With PET-OMAD-S (machine-learned potential), we obtain for LiSn7Se8 (Fmmm) (close pair) a pairwise interaction energy ΔE_int (positive = repulsive) of 0.126 eV.
Calculations on SnPd7Te8 (P2/m) (middle pair) with hybrid DFT (HSE06) (remark: doubtful: it includes the strain energy of another functional's geometry) yield a pairwise interaction energy ΔE_int (positive = repulsive) of -0.253 eV.
Calculations on ScCu5Ga6Si (Cm) (close pair) with MACE-MPA-0 (machine-learned potential) yield a pairwise interaction energy ΔE_int (positive = repulsive) of -0.038 eV.
Calculations on Ir6Cu6Al11Ga (P1) (close pair) with HISS (remark: doubtful: it includes the strain energy of another functional's geometry) yield a pairwise interaction energy ΔE_int (positive = repulsive) of -0.176 eV.
With DFT (r2SCAN), we obtain for La2Nb25C27 (R-3m) (far pair) (remark: doubtful) a pairwise interaction energy ΔE_int (positive = repulsive) of -0.311 eV.
With hybrid DFT (HSE06), we obtain for Cu10Sn5Te13I2 (P1) (far pair) (remark: doubtful: it includes the strain energy of another functional's geometry) a pairwise interaction energy ΔE_int (positive = repulsive) of -0.186 eV.
Calculations on Nb2Pt2S7Br (P3m1) (middle pair) with HISS (remark: doubtful: it includes the strain energy of another functional's geometry) yield a pairwise interaction energy ΔE_int (positive = repulsive) of 1.522 eV.
With DFT (PBEsol), we obtain for Sr4Mg2In6Al7Cd (Amm2) (middle pair) (remark: doubtful) a pairwise interaction energy ΔE_int (positive = repulsive) of 0.057 eV.
With DFT (PBEsol), we obtain for Ga7Al7O12F2 (R-3) (far pair) (remark: doubtful) a pairwise interaction energy ΔE_int (positive = repulsive) of 0.317 eV.
With optPBE-vdW, we obtain for Rh4ScSn7 (Immm) (close pair) (remark: doubtful: it includes the strain energy of another functional's geometry) a pairwise interaction energy ΔE_int (positive = repulsive) of 0.107 eV.
With MACE-MPA-0 (machine-learned potential), we obtain for Y2NiPd7P4 (P-1) (close pair) a pairwise interaction energy ΔE_int (positive = repulsive) of 0.011 eV.
Calculations on Cs6Na2Pb7Sb (P1) (close pair) with hybrid DFT (HSE06) (remark: doubtful: it includes the strain energy of another functional's geometry) yield a pairwise interaction energy ΔE_int (positive = repulsive) of -0.544 eV.